## YPd6Al (space group P4/mmm)
r²SCAN+rVV10 results
density of states within about 0.2 eV of the Fermi level: 0.663 states/eV per atom

## CaNi4O8 (space group R-3m)
optB86b-vdW+U results
largest spin moment on one atom: 1.781 μB

## TaHf2S2Se4 (space group P3m1)
HSE06 results
remark: doubtful: it includes the strain energy of another functional's geometry
formation energy: -1.35 eV per atom

## ordered Hg0.4Zn0.6S (space group R3m)
r²SCAN+D4 results
calculated band gap: 0.97 eV

## Sr2Ga2Si2PN5 (space group P1)
MACE-MPA-0+D3(BJ) (machine-learned potential) results
shear modulus (Hill average): 48.09 GPa
Young's modulus (Hill average): 125.4 GPa
Poisson's ratio (Hill average): 0.304
longitudinal speed of sound in a polycrystal: 6.064 km/s
transverse speed of sound in a polycrystal: 3.219 km/s
elastic Debye temperature: 443.6 K

## PF5 (space group P63/mmc)
rVV10 results
calculated band gap: 6.88 eV

## ordered Ga0.5Al0.5As0.25P0.75 (space group P3m1)
optPBE-vdW results
volume: 21.7 Å³ per atom

## AlBN2 (space group Pmc21)
r2SCAN results
lattice constant a: 2.825 Å
lattice constant b: 5.003 Å
lattice constant c: 4.554 Å
density: 3.395 g/cm³
mean distance to the nearest neighbour: 1.659 Å
shortest distance from B to its first shell of neighbours: 1.558 Å

## Ti2MoSb (space group P4/mmm)
r2SCAN results
resistivity at 300 K: 31.9 μΩ cm

## Ba4Te3Se (space group Pm-3m)
r2SCAN results
remark: without LO-TO splitting
highest zone-center phonon frequency: 110 cm⁻¹

## AgCuGa2O4 (space group P-6m2), -1.2% biaxial strain in the (0001) plane
PBEsol results
calculated smallest direct gap: 1.126 eV

## LuSbO4 (space group C2/m)
SCAN+rVV10 results
remark: doubtful
hole mass (harmonic mean over directions): 6.296 m_e

## MgRhZn (space group I4mm)
PBEsol results
elastic constant C13: 81.71 GPa
elastic constant C33: 97.08 GPa
elastic constant C44: 81.93 GPa
Drude plasma energy (mean over directions): 5.253 eV
Drude plasma energy (in the basal plane): 4.709 eV
Drude plasma energy (along c): 6.199 eV

## Mo2TiTe6 (space group C2/m), in the unit cell of Zr2TiTe6
rVV10 results
remark: without LO-TO splitting
highest zone-center phonon frequency: 243 cm⁻¹

## Fe9ZnCd2 (space group Cmmm)
PBEsol results
remark: doubtful
net magnetic moment: 0.83 μB per atom

## Al3NP2 (space group P3m1), biaxial ε∥ = -3%, (0001) plane
HSE06 results
volume: 16.0 Å³ per atom

## CaBi2ZrO6 (space group R3), pressure: 4.5 GPa
PBEsol results
static dielectric constant: 34.0

## CaAuO2 (space group C2/m)
r²SCAN+D3(BJ)-ATM results
volume: 13.9 Å³ per atom

## ordered SnPbSTe0.5Se0.5 (space group Pm), under uniaxial strain of +2.4% in the [100] direction
HSE06 results
calculated band gap: 0.94 eV

## Y3Ru2In (space group P4/mmm)
HSE06 results
volume: 21.8 Å³ per atom

## KGaGeS4 (space group I-4)
HISS results
volume: 25.8 Å³ per atom

## TiGeS2Se2 (space group P-3m1)
rVV10 results
bulk modulus: 39 GPa

## beta1-Ni3Si, under uniaxial strain of +2% in the [110] direction
PBEsol results
lowest optical phonon at the zone centre (negative if imaginary): 196.3 cm⁻¹

## Ti5Ir (space group P4/mmm)
PBEsol results
resistivity times mean free path, ρλ (in the basal plane): 6.278 10⁻¹⁶ Ω m²
resistivity times mean free path, ρλ (along c): 23.22 10⁻¹⁶ Ω m²
Poisson's ratio (Hill average): 0.308
longitudinal speed of sound in a polycrystal: 5.481 km/s
transverse speed of sound in a polycrystal: 2.888 km/s
elastic Debye temperature: 382.6 K